{"compound": "uncharged aqueous species [HfBr(OH)3(H2O)2]", "system": "distorted octahedral coordination, spin singlet", "method": "B3LYP-D4/C-PCM with no outer waters", "bond distance between Hf and Br [Å]": 2.750, "shortest Hf–O(hydroxo) bond distance [Å]": 1.992, "greatest hafnium–oxygen distance to coordinated OH⁻ [Å]": 2.000, "Hf–OH2 bond length [Å]": 2.327}